With r2SCAN, we obtain for Ga2Te2Se (space group Cc) an index of refraction (polarization at polar angle 68° from z, azimuth 0° from x) of 2.793, a nb of 2.866 and an index of refraction (polarization at polar angle 22° from z, azimuth 180° from x) of 2.922.